{"compound": "reactant complex of the gas-phase ligand exchange Mo(N(CH3)2)4 + AlCl3 → Mo(N(CH3)2)3Cl + Al(N(CH3)2)Cl2", "system": "in the singlet electronic state", "method": "ωB97X-V", "remark": "spin-contaminated", "net Hirshfeld charge on the first reactant moiety [e]": 0.28}
{"compound": "product complex of the gas-phase protolysis MnCp2 + CH3OH → Mn(CH3O)Cp + CpH", "system": "sextet", "method": "ωB97X-D3(BJ)", "net Hirshfeld charge on the first reactant moiety [e]": 0.26, "net spin population on the first reactant fragment": 4.84}